Computed values

According to r2SCAN, N5Nb2Ru2Zr [Imm2] (pressurized to 5 GPa) has a density of states within about 0.2 eV of the Fermi level of 0.449 states/eV per atom.